gallium nitride (GaN), lithium-oxygen pair (Li_Ga–O_N), charge +1, spin 1, about C1 symmetry, nucleus: Ga with 4 N at 1.93 to 1.95 Å, 1.95 Å from the atom with the most spin, the highest in isotropic coupling's size of 3 such | DFT-HSE06 (remark: the isotropic part lacks core polarization) | principal ⁶⁹Ga hyperfine value (smallest in size) -52.9 MHz | principal ⁶⁹Ga hyperfine value (middle in size) -56.8 MHz | principal ⁶⁹Ga hyperfine value (largest in size) -57.8 MHz